Within SCAN+rVV10, TaNbCo10 (C2/m) is found to have a calculated band gap of 0.0 eV. Within r2SCAN, Bi<sub>2</sub>In<sub>5</sub>Cs (P3m1, #156) (remark: doubtful) is found to have a density of states within about 0.2 eV of the Fermi level of 0.501 states/eV per atom. AlRhF6 (R-3) was studied in r2SCAN+SOC (remark: doubtful), where its hole mass (harmonic mean over directions) equals 8.931 m_e. MgGeP<sub>2</sub> (I-42d, #122) (+2.25% [100]/[001] shear strain) was studied in LC-ωPBE+SOC (remark: without LO-TO splitting), where its highest zone-center phonon frequency equals 434 cm⁻¹. Sr<sub>2</sub>SF<sub>2</sub> (P-3m1, #164) was studied in PET-MAD-S 1.6+D3(BJ) (machine-learned potential), where its shear modulus (Hill average) equals 35.95 GPa, its Young's modulus (Hill average) equals 90.56 GPa, its elastic constant C11 equals 104.9 GPa, its elastic constant C12 equals 37.40 GPa, its elastic constant C13 equals 42.39 GPa and its elastic constant C33 equals 111.4 GPa. CaMgPO4F (C2/c) (+2.25% shear strain between [100] and [010]) was studied in PBEsol, where its static dielectric constant equals 11. Within optB86b-vdW, SnNi<sub>2</sub>Ba<sub>2</sub>SbGe<sub>4</sub> (Amm2, #38) (remark: doubtful: it includes the strain energy of another functional's geometry) is found to have a formation energy of -0.5 eV per atom. Within HISS, CsCl-type AlPd ((001)-plane biaxial strain: +2.4%) (remark: doubtful: the k-mesh, or the interpolation on it, may be too coarse) is found to have an energy relative to the unstrained cell of 11.44 meV/atom and a mean in-plane stress, positive in tension of 4.953 GPa. AgScSe<sub>2</sub> (P-42<sub>1</sub>m, #113) was studied in PET-OMAD-S (machine-learned potential) (remark: without LO-TO splitting), where its highest zone-center phonon frequency equals 225 cm⁻¹. Within PET-OMat-S (machine-learned potential), Ti2VBi (P4/mmm) is found to have a formation energy of 0.0 eV per atom. AlCu<sub>2</sub>Ta (P4/mmm, #123) (lattice fixed to that of TaCo<sub>2</sub>Al) was studied in r2SCAN (remark: doubtful), where its density of states within about 0.2 eV of the Fermi level equals 0.432 states/eV per atom. Within HSE06, AlGa<sub>2</sub>PSb<sub>2</sub> (P3m1, #156) is found to have a lowest optical phonon at the zone centre (negative if imaginary) of 47.98 cm⁻¹.